{"compound": "bare (100)-oriented copper surface", "system": "surface Cu atom (bonded to 8 Cu, and to O of the adsorbate; 0.1 Å above the adsorbate-free surface's top heavy atom; one of 4 alike) beside adsorbed atomic O, adsorbed at an areal density of 0.99/nm²", "method": "RPBE ΔSCF on r²SCAN+rVV10 geometries", "core-level Cu 2p3/2 binding energy (from the Fermi level, calibrated to one measured line) [eV]": 932.34, "core-level Cu 2p3/2 binding-energy shift (relative to the substrate's own line) [eV]": -0.47}